Relaxed structures from a DFT study of the aqueous oxidation of the Si-Ge bond of SiH2(GeH3)-GeH3 (a cluster model of SiGe) by H2O2 with HCl; 3 further explicit waters, its parts already together, one-step oxidation

They can include metastable forms and fragments. Learned potentials proposed many of the starting structures.

The products' complex (1 Cl, 2 Ge, 17 H, 5 O and 1 Si atoms, singlet), relaxed in B3LYP-D4 in a continuum of water:
26
pbc="F F F"
Ge 1.428 -2.922 -0.361
Si 2.375 -0.825 -1.017
Ge 1.693 1.056 1.451
O 1.572 0.436 -0.284
O -0.533 1.342 -1.529
Cl -2.563 1.491 2.459
O -1.643 3.054 -0.008
O -1.655 -1.195 1.195
O -1.931 -0.768 -1.443
H 2.409 -4.081 -0.636
H 0.117 -3.211 -1.119
H 1.11 -2.908 1.149
H 3.813 -0.771 -0.639
H 2.251 -0.616 -2.481
H 0.962 2.397 1.399
H 1.003 0.005 2.328
H 3.197 1.174 1.731
H 0.311 1.042 -1.058
H -0.99 2.048 -0.923
H -1.914 -0.341 1.627
H -1.969 2.575 0.803
H -2.435 3.439 -0.416
H -1.873 -0.982 -0.469
H -0.715 -1.308 1.41
H -2.873 -0.634 -1.628
H -1.148 0.504 -1.543

The reactants' complex (1 Cl, 2 Ge, 17 H, 5 O and 1 Si atoms, singlet), relaxed in B3LYP-D4 in a continuum of water:
26
pbc="F F F"
Ge -3.552 -1.223 -2.744
Si -2.158 -0.56 -0.918
Ge -1.591 -2.46 0.416
O 0.575 1.917 1.573
O 0.004 0.611 1.729
Cl 4.001 1.139 -0.366
O 1.718 -0.9 0.412
O 1.132 2.24 -0.794
O 2.879 1.784 2.452
H -2.832 -2.265 -3.625
H -3.929 -0.022 -3.637
H -4.857 -1.861 -2.224
H -2.876 0.448 -0.092
H -0.926 0.078 -1.454
H -0.636 -3.391 -0.359
H -0.913 -2.065 1.743
H -2.866 -3.262 0.752
H 0.755 2.072 0.495
H 0.655 0.008 1.24
H 2.502 -0.353 0.172
H 3.207 2.628 2.804
H 2.066 -1.62 0.959
H 0.631 1.631 -1.364
H 2.071 1.91 -0.809
H 3.382 1.623 1.611
H 1.559 1.89 2.028
